Simulation summary

Within HSE06 on r²SCAN+rVV10 geometries, NaCl-type ZnO with 8.33% Li and 8.33% Ga substitution on the cation sublattice (stress-free, one quasi-random Zn40Li4Ga4O48 cell) (remark: this method missed its lab check) is found to have a theoretical E_gap (counting any defect levels) of 2.94 eV.
B-doped wurtzite Al0.67Sc0.33N with B on 8.33% of cation sites ((0001) film at -1% biaxial strain, one quasi-random Al28Sc16B4N48 cell) was studied in r2SCAN meta-GGA (remark: the same calculation in HSE06 missed its lab check), where its theoretical E_gap (counting any defect levels) equals 2.87 eV.
non-polar orthorhombic (Pbcn) Hf0.5Zr0.5O2 where W fills 6.25% and charge-compensating vacancies fill 3.12% of the cation sites (stress-free, one quasi-random Zr15Hf14W2O64 cell) was studied in HSE06 on r²SCAN+rVV10 geometries (remark: not checked against measurements), where its theoretical E_gap (counting any defect levels) equals 4.18 eV.
monoclinic (P21/c) HfO2 with Ba on 3.12% of the cation sites and compensating vacancies on 1.56% of the O sites (clamped to the polar phase's (001) plane at -2% biaxial strain, in its own lowest orientation, one quasi-random Hf31BaO63 cell) was studied in HSE06 on r²SCAN+rVV10 geometries (remark: not checked against measurements), where its theoretical E_gap (counting any defect levels) equals 5.72 eV.
polar o-ZrO2 with 6.25% of the cations replaced by Y and 1.56% of the O sites left vacant as compensation ((111) film at +2% biaxial strain, one quasi-random Zr30Y2O63 cell, uniform polarization reversal with the polar and spacer layers swapping roles) was studied in HSE06 on r²SCAN+rVV10 geometries, where its theoretical E_gap (at the transition state) equals 5.12 eV.
layered hexagonal (held flat) AlN with Sc on 50% of the cation sites, with the dopants filling adjacent basal planes in turn (stress-free, Al24Sc24N48 cell) was studied in r²SCAN+rVV10 (remark: the same calculation in HSE06 missed its lab check), where its theoretical E_gap (counting any defect levels) equals 2.23 eV.
Within DD-PBE0 on r²SCAN+rVV10 geometries, rutile TiO2 with 2 Y for Ti and 1 Mo for Ti in 8 formula units (lowest arrangement found, stress-free, space group Imm2) (remark: not checked against measurements) is found to have a theoretical E_gap of 4.02 eV.
rutile TiO2 with 1 Si for Ti in 16 formula units (stress-free, space group Fmmm) was studied in DD-PBE0 on r²SCAN+rVV10 geometries (remark: not checked against measurements), where its theoretical E_gap equals 2.97 eV.
Within DD-PBE0 on r²SCAN+rVV10 geometries, Be-doped rock-salt MgO (5 Be replacing Mg in 16 formula units) (lowest arrangement found, stress-free, space group P1) (remark: not checked against measurements; the rock-salt cell is probably only metastable) is found to have a theoretical E_gap of 7.97 eV.
tetragonal ZrO2 (P42/nmc) whose cation sites are 3.12% La and 3.12% Al and whose O sites are 1.56% vacant for charge compensation (stress-free, one quasi-random Zr30LaAlO63 cell) was studied in DFT (PBEsol) (remark: not checked against measurements), where its theoretical E_gap (counting any defect levels) equals 3.92 eV.
the 180° domain wall on (100) in polar orthorhombic (Pca21) HfO2 (with the tetragonal pattern kept and the polar layers shifted by half a cell, strained across the polar axis by 0% along a and +1.5% along b) was studied in HSE06 on r²SCAN+rVV10 geometries (remark: not checked against measurements), where its theoretical E_gap (of a single domain, on the supercell's k-mesh) equals 6.08 eV, its theoretical E_gap (with the walls, on the supercell's k-mesh) equals 6.00 eV, its ΔEv (relative to single domain) equals 0.00 eV and its conduction band edge relative to a single domain's equals -0.09 eV.
Within HSE06 hybrid DFT, ZrO2 in the tetragonal P42/nmc phase with 6.25% scandium and 6.25% niobium substitution on the cation sublattice (stress-free, one quasi-random Zr28Sc2Nb2O64 cell) (remark: not checked against measurements) is found to have a theoretical E_gap (counting any defect levels) of 5.02 eV.
antipolar orthorhombic (Pbca) HfO2 with Ce on 6.25% of the cation sites (clamped to the polar phase's (001) plane at -1% biaxial strain, in its own lowest orientation, one quasi-random Hf30Ce2O64 cell) was studied in HSE06 on r²SCAN+rVV10 geometries (remark: not checked against measurements), where its theoretical E_gap (counting any defect levels) equals 4.22 eV.
Within HSE06 on r²SCAN+rVV10 geometries, La-W co-doped Pbcn HfO2 (6.25 cat.% La, 3.12 cat.% W) (stress-free, one quasi-random Hf29La2WO64 cell) (remark: not checked against measurements) is found to have a theoretical E_gap (counting any defect levels) of 4.43 eV.
Within r²SCAN+rVV10, Pb-doped, O-deficient anatase TiO2 (1 Pb_Ti + 1 V_O in 8 f.u.) (lowest arrangement found, stress-free, space group Cm) (remark: not checked against measurements; the anatase cell is partly reconstructed) is found to have a theoretical E_gap of 2.39 eV.
a 5-layer stack of MoS2 in AbA BcB CaC BcB CbC stacking (sites lettered from the bottom, anions in capitals) was studied in rev-vdW-DF2 with spin-orbit coupling (remark: not checked against measurements), where its theoretical E_gap equals 0.91 eV.
a 180° ferroelectric domain wall lying in the (21-30) plane of wurtzite MgS (an IDB* with a kink every 2½ cells, whose step moves those kinks) was studied in r²SCAN+rVV10 (remark: not checked against measurements; small changes of the gap are unreliable), where its theoretical E_gap (of a single domain, on the supercell's k-mesh) equals 4.12 eV, its theoretical E_gap (with the walls, on the supercell's k-mesh) equals 4.06 eV, its ΔEv (relative to single domain) equals 0.07 eV and its conduction band edge relative to a single domain's equals 0.01 eV.
NaCl-type GaN with 12.5% Mg and 12.5% Ti substitution on the cation sublattice (stress-free, one quasi-random Ga36Mg6Ti6N48 cell) was studied in HSE06 on r²SCAN+rVV10 geometries (remark: this method missed its lab check), where its theoretical E_gap (counting any defect levels) equals 2.72 eV.
Be-doped Al0.67Sc0.33N in the planar-constrained layered hexagonal phase (18.8% cation substitution, compensating vacancies at 6.25% of N sites) (stress-free, one quasi-random Al23Sc16Be9N45 cell) was studied in DFT-LDA (remark: the same calculation in HSE06 missed its lab check), where its theoretical E_gap (counting any defect levels) equals 1.46 eV.
RP Ca2HfO4 ((001) film at 0% biaxial strain, space group Pbca) was studied in DD-PBE0 on r²SCAN+rVV10 geometries (remark: not checked against measurements), where its theoretical E_gap equals 6.83 eV.
a perovskite cell of 4 SrTiO3 units with co-substitution of 1 Sr by Na and 1 O by F (lowest arrangement found, stress-free, space group Cm) was studied in HSE06 on r²SCAN+rVV10 geometries (remark: not checked against measurements), where its theoretical E_gap equals 3.56 eV.
Within HSE06 on r²SCAN+rVV10 geometries, a two-dimensional α-type In2Se3 monolayer (at -2% biaxial strain, relaxed from a polar start, fourfold metal below and sixfold above) (remark: not checked against measurements; another form is lower than the polar one) is found to have a theoretical E_gap of 1.61 eV.
halite-type GaN with boron replacing 2.08% of the host cations (stress-free, one quasi-random Ga47BN48 cell) was studied in HSE06 on r²SCAN+rVV10 geometries (remark: this method missed its lab check), where its theoretical E_gap (counting any defect levels) equals 2.06 eV.
polar orthorhombic (Pca21) HfO2 with Lu on 6.25% of the cation sites and Ta on 6.25% of the cation sites (stress-free, one quasi-random Hf28Lu2Ta2O64 cell) was studied in DFT-LDA (remark: not checked against measurements), where its theoretical E_gap (counting any defect levels) equals 3.71 eV.
tetragonal ZrO2 (P42/nmc) whose cation sites are 12.5% Al and 6.25% Ti and whose O sites are 3.12% vacant for charge compensation (stress-free, one quasi-random Zr26Al4Ti2O62 cell) was studied in DFT (PBEsol) (remark: not checked against measurements), where its theoretical E_gap (counting any defect levels) equals 3.18 eV.
the antipolar Pbca phase of Hf0.5Zr0.5O2 with La substituted on 6.25% of the cation sites and 1.56% of the O sites vacant for charge compensation (clamped to the polar phase's (001) plane at 0% biaxial strain, in its own lowest orientation, one quasi-random Hf15Zr15La2O63 cell) was studied in HSE06 on r²SCAN+rVV10 geometries (remark: not checked against measurements), where its theoretical E_gap (counting any defect levels) equals 5.14 eV.
Within DD-PBE0 on r²SCAN+rVV10 geometries, TiO2:Ga (rutile, 2 Ga_Ti + 1 V_O in 8 f.u.) (lowest arrangement found, (110) film clamped to the lattice of MoO2, space group P1) (remark: not checked against measurements; for one orientation of the dopants) is found to have a theoretical E_gap of 3.90 eV.
Within DFT (PBEsol), Fe-doped tetragonal (P42/nmc) ZrO2 with Fe on 18.8% of cation sites and compensating vacancies on 4.69% of O sites (stress-free, one quasi-random Zr26Fe6O61 cell) (remark: not checked against measurements; the tetragonal cell is distorted, and is tetragonal only on average; an electronic state is unsure) is found to have a theoretical E_gap (counting any defect levels) of 0.65 eV.
As measured, RhP2 (P21/c) has an optical gap of 1.0 eV (300 K, direct, approximate). Within optB88-vdW//rev-vdW-DF2, arsenopyrite-type rhodium diphosphide (P2_1/c) (remark: on a k-mesh that can miss the band edges) is found to have a theoretical E_gap of 0.46 eV.
Within HSE06 on r²SCAN+rVV10 geometries, layered hexagonal Al0.75Sc0.25N doped with 8.33 cat% Y, held flat (clamped to the wurtzite phase's (0001) plane at +3% biaxial strain, one quasi-random Al32Sc12Y4N48 cell) (remark: this method missed its lab check) is found to have a theoretical E_gap (counting any defect levels) of 2.63 eV.
Within HSE06 on r²SCAN+rVV10 geometries, polar orthorhombic (Pca21) ZrO2 with Bi on 18.8% of the cation sites and compensating vacancies on 4.69% of the O sites (stress-free, one quasi-random Zr26Bi6O61 cell, uniform polarization reversal with oxygen crossing the cation planes, through Pbcm) (remark: a more distorted form of the stress-free polar phase is lower) is found to have a theoretical E_gap (at the transition state) of 3.61 eV.
wurtzite Ga0.75Sc0.25N with Y on 2.08% of the cation sites (stress-free, one quasi-random Ga35Sc12YN48 cell) was studied in HSE06 hybrid DFT (remark: this method missed its lab check), where its theoretical E_gap (counting any defect levels) equals 3.59 eV.